First-principles data

formula & case & theory & remark & result \\
\hline
W substituting for Ru at the Σ5 (310)[001] symmetric tilt grain boundary in CsCl-type RuAl & substituting for Ru 1.2 Å from the boundary plane, one solute atom per 0.84 nm² & DFT-r2SCAN & not checked against measurements & ΔE$_{seg}$ from a substitutional site in bulk RuAl (negative = attractive) 0.33 eV \\
ZnO(10-10) (wurtzite, clean surface) & surface O atom (bonded to 3 Zn, and to Hf of the adsorbate; 1.0 Å below the adsorbate-free surface's top heavy atom; one of 2 alike) beside the adsorbed product of the step HfCl3* → HfCl2* + Cl* (earlier: HfCl4 dissociates at its bond to Cl), coverage 0.75 per nm² & r2SCAN ΔSCF on r2SCAN+rVV10 geometries & its lab check passed, but had no case like this; the product may have lower forms & O 1s core ionization energy (relative to the vacuum level of the surface with no adsorbate, calibrated using one experimental peak) 535.77 eV; ΔBE(O 1s) vs. the substrate peak 0.31 eV; initial-state O 1s chemical shift referenced to the substrate signal 0.16 eV; O 1s final-state shift vs. the substrate line 0.15 eV \\
N occupying the oxygen site in amorphous 1:4:1 In-Ga-Zn oxide & charge 0, with N bonded to Ga at 1.91 Å, Ga at 1.93 Å, Ga at 1.99 Å & DFT-r2SCAN & a learned potential made the glass & AIM charge q(N) of that atom -1.21 e \\
isolated Ru⁰–Hg⁰ atom pair & lowest electronic state found, relative to the separate atoms & scalar-relativistic MP2 & not checked against measurements & two-body interaction energy at 0.4 Å separation 7956.8 eV; two-body interaction energy at 1 Å separation 278.8 eV; two-body interaction energy at 1.1 Å separation 178.5 eV; two-body interaction energy at 1.2 Å separation 116.8 eV; two-body interaction energy at 1.3 Å separation 76.82 eV; two-body interaction energy at 1.4 Å separation 50.31 eV \\